First-principles data

NbZrTa2Si8 (Amm2) | MACE-MPA-0 (machine-learned potential) | heat of formation -0.4 eV atom⁻¹
Na2ZnTaO4 (P-6m2) | PBE | heat of formation -1.8 eV atom⁻¹